First-principles data

When Zr2SbN2 (space group P6_3/mmc) is calculated with r²SCAN, the E_f is -1.46 eV/atom.

We ran r2SCAN+U+rVV10 on Cu5GaRuV6O23 (space group P2_1) and found that its density ρ is 4.79 g cm⁻³.

We ran r2SCAN+rVV10 on the (110) surface of Ni2Mn2Th5N9 (space group Immm) and found that its γ_surf is 1.82 J/m^2.

We ran r2SCAN+D4 on W7Sb4Se14 (space group P-3) and found that its V/N is 24.4 A^3/atom.